DFT results

A (110) slab of tetragonal Rh<sub>5</sub>SrY<sub>4</sub> in P4/mmm (9.6 Å thin film) was studied in r²SCAN+SOC (remark: doubtful), where its density of states within about 0.2 eV of the Fermi level equals 0.600 states/eV per atom.
Zn-site Al in tetragonal CuPd<sub>9</sub>Zn<sub>2</sub> in P4/mmm (1/8 substitution) was studied in r²SCAN+SOC (remark: doubtful: it includes the strain energy of another functional's geometry), where its substitution energy equals -1.13 eV.
Within r2SCAN, a neutral Mn-site vacancy in tetragonal MnPt<sub>2</sub>Sc in P4/mmm (32-atom supercell, elemental reference states) is found to have a defect formation energy of 1.30 eV.
Ba2As5P in Cm was studied in rVV10 (remark: doubtful: it includes the strain energy of another functional's geometry), where its energy of mixing from BaP3 and BaAs3 in the C2/m structure equals 9.813 meV/atom.